According to r2SCAN meta-GGA, the CaY₂O₄ (310) surface in #227 has a surface energy of 1.4 J/m2.

At the r2SCAN+rVV10 level, the (210) surface of CsCl-type RuSi in Pm-3m shows a surface energy of 2.4 J/m2.

According to r2SCAN meta-GGA, the TaNb₂Mo₂ (151) surface in #63 has a surface energy of 2.7 J/m2.

At the r2SCAN meta-GGA level, the HgCd₂S₃ (33-1) surface in #9 shows a surface energy of 0.4 J/m2.

At the r2SCAN meta-GGA level, the (111) surface of GdAlF6 in Fm-3m shows a surface energy of 0.8 J/m2.

According to r2SCAN+rVV10, the (221) surface of Hf4O in Cmce has a surface energy of 2.3 J/m2.

At the r2SCAN meta-GGA level, the (10-11) surface of Mg2IrCu3 in R-3m shows a surface energy of 1.5 J/m2.

According to r2SCAN meta-GGA, the (010) surface of Sr5Sn2As6 in Pbam has a surface energy of 0.6 J/m2.

At the r2SCAN+rVV10 level, the MgBeTe₂ (102) surface in #122 shows a surface energy of 0.5 J/m2.

At the r2SCAN meta-GGA level, the Sr₂V₃O₉ (111) surface in #9 (remark: may be polar) shows a surface energy of 0.7 J/m2.

At the r2SCAN+rVV10 level, the Sb₃TeS₆ (10-1) surface in #11 (remark: perhaps lowered by a distortion) shows a surface energy of 0.3 J/m2.

At the r2SCAN meta-GGA level, the Sc₄ZnGa₁₂ (111) surface in #229 shows a surface energy of 0.7 J/m2.

At the r2SCAN meta-GGA level, the Bi₂₄V₂O₄₁ (011) surface in #16 shows a surface energy of 0.6 J/m2.

According to r2SCAN meta-GGA, the MnFe₄Ga (100) surface in #2 has a surface energy of 2.0 J/m2.

According to r2SCAN meta-GGA, the V₃AsN (130) surface in #63 has a surface energy of 1.1 J/m2.

At the r2SCAN meta-GGA level, the Rb₈Na₁₆TaSb₇Se₃₂ (101) surface in #121 (remark: may be polar) shows a surface energy of 0.4 J/m2.

At the r2SCAN+D4 level, the SbTe₂ (20-21) surface in #164 shows a surface energy of 0.2 J/m2.

According to r2SCAN meta-GGA, the Sc₁₆Mo₇TeO₄₈ (010) surface in #69 has a surface energy of 1.0 J/m2.

At the r2SCAN+rVV10 level, the AgCuInGaTe₄ (101) surface in #82 shows a surface energy of 0.5 J/m2.

According to r2SCAN meta-GGA, the Pt₃Be₂ (10-13) surface in #164 has a surface energy of 2.2 J/m2.

At the r2SCAN meta-GGA level, the KPt₅ (30-31) surface in #191 shows a surface energy of 1.3 J/m2.

At the r2SCAN meta-GGA level, the (210) surface of EuH2 in Pnma shows a surface energy of 0.8 J/m2.

According to r2SCAN meta-GGA, the Ti₆Si₂B (21-30) surface in #189 has a surface energy of 2.5 J/m2.

According to r2SCAN+rVV10, the Sr₅Mn₅O₁₃ (001) surface in #83 (remark: may be polar) has a surface energy of 1.4 J/m2.

At the r2SCAN meta-GGA level, the Sr₂Ti₂O₅ (211) surface in #123 shows a surface energy of 1.1 J/m2.

At the r2SCAN meta-GGA level, the YWN₃ (110) surface in #15 shows a surface energy of 1.1 J/m2.

According to r2SCAN meta-GGA, the TaGa₂ (131) surface in #63 has a surface energy of 1.6 J/m2.

At the r2SCAN+rVV10 level, the Ca₆Al₂O (31-1) surface in #12 shows a surface energy of 0.7 J/m2.

According to DFT (PBEsol), the perovskite-type LuRh₃B (110) surface has a surface energy of 2.5 J/m2.

According to r2SCAN meta-GGA, the La₂ZnNiO₆ (21-31) surface in #148 (no spin) (remark: may be polar) has a surface energy of 1.7 J/m2.

According to r2SCAN meta-GGA, the ZrRuSi (21-31) surface in #189 has a surface energy of 2.4 J/m2.

At the r2SCAN meta-GGA level, the L12 Pt₃Cd (110) surface shows a surface energy of 1.5 J/m2.